DFT results

With hybrid DFT (HSE06), we obtain for C8H16N2O2 (P21/c) a theoretical direct band gap of 5.53 eV and a theoretical electronic band gap E_g with SOC included of 5.53 eV.

With GW (G0W0@r2SCAN), we obtain for strontium orthogermanate (Ama2) a theoretical direct band gap of 5.95 eV, a quasiparticle renormalization factor Z at the VBM of 0.79, a quasiparticle weight at the conduction band minimum of 0.85, a theoretical electronic band gap E_g with SOC included of 5.95 eV and a theoretical SOC-corrected minimum direct gap of 5.95 eV.

With hybrid DFT (HSE06), we obtain for the thallium gallium iodide TlGaI₄ (P2₁/c) a theoretical direct band gap of 3.46 eV, a theoretical electronic band gap E_g with SOC included of 3.17 eV and a theoretical SOC-corrected minimum direct gap of 3.27 eV.

Calculations on K₅PoO₆ (C2/m) with hybrid DFT (HSE06) yield a theoretical direct band gap of 0.58 eV.